DFT results

Within rev-vdW-DF2, the formation of SiH₃SiH₂SiH₂* and HCl* from Si₃H₈* and Cl* on the silicon-terminated TiSi(210) surface (indexed with b < c < a) (remark: this method missed its lab check; an adsorbate has partly split; a lower path, on which other bonds change too, may exist) is found to have a barrier height from the separately adsorbed reactants of 1.50 eV.
the conversion of adsorbed Al(CH₃)₃F and adsorbed TaF₄ into adsorbed Al(CH₃)₂F and adsorbed Ta(CH₃)F₄ on Al-terminated Al₃Ta(110) was studied in r2SCAN+rVV10//rev-vdW-DF2 (remark: the same calculation in rev-vdW-DF2 missed its lab check; the saddle is only one stage's, and another may be higher; DFT didn't follow the whole path), where its barrier height from the separately adsorbed reactants equals 0.34 eV.
the CH₃C(CH₂)C(CH₂)CH₂* + O* → CH₃C(CH)C(CH₂)CH₂* + OH* step on the (101̄5) surface of Ru was studied in RPBE//rev-vdW-DF2, where its barrier height from the separately adsorbed reactants equals 1.88 eV.
the reaction Al(C2H5)3* + TiCpCl3* → Al(C2H5)3Cl* + TiCpCl2* on Al-terminated γ-TiAl(110) was studied in optB88-vdW//rev-vdW-DF2 (remark: the same calculation in rev-vdW-DF2 missed its lab check; only an estimate, as no saddle converged), where its barrier height from the separately adsorbed reactants equals 0.28 eV.